Q: What does ωB97M-V with measured sublimation enthalpies give for the reaction Rh(MeCp)(chd)(g) + 5/4 chd(g) → Rh(s) + 13/4 C6H6(g) + 11/4 H2(g) (chd: 1,3-cyclohexadiene) (remark: this method missed its lab check)?
A: The Δ<sub>r</sub>H(298 K) is -1.13 eV.

Task: estimate the ωB97M-V with measured sublimation enthalpies and rev-vdW-DF2's formation energy of the solid result for the reaction 5 MoO2Cl2(g) + 18 SiH3N(CH3)2(g) → Mo5Si3(s) + 18 HN(CH3)2(g) + 5 SiCl2(g) + 10 SiO(g) + 18 H2(g) (remark: this method missed its lab check).
Answer: Δ<sub>r</sub>H(298 K) 8.63 eV

Task: estimate the CCSD(T) with measured sublimation enthalpies and rev-vdW-DF2's formation energy of the solid result for the reaction 12 Al(CH3)2Cl(g) + ScI3(g) → Al3Sc(s) + 6 Al(CH3)Cl2(g) + 3 AlI(g) + 18 CH3(g).
Answer: Δ<sub>r</sub>H(298 K) 35.23 eV

Task: estimate the ωB97M(2) with measured sublimation enthalpies result for the reaction 2 WOCl4(g) + 6 HI(g) → W(s) + WO2Cl2(g) + 3 I2(g) + 6 HCl(g) (remark: the same calculation in ωB97M-V missed its lab check).
Answer: Δ<sub>r</sub>H(298 K) 1.76 eV

Q: What does CCSD(T) with measured sublimation enthalpies give for the reaction Cu(P(CH3)3)Cp(g) + 1/2 N2H4(g) → Cu(s) + CpH(g) + P(CH3)3(g) + 1/2 NHNH(g)?
A: The Δ<sub>r</sub>H(298 K) is 0.79 eV.

Q: What does ωB97M-V with measured sublimation enthalpies and rev-vdW-DF2's formation energy of the solid give for the reaction Mo((CH3)3CN)2(N(CH3)2)2(g) + 2/3 Si3H8(g) → MoSi2(s) + 2 (CH3)3CNH2(g) + 2 CH3NCH2(g) + 5/3 H2(g) (remark: this method missed its lab check)?
A: The Δ<sub>r</sub>H(298 K) is -2.71 eV.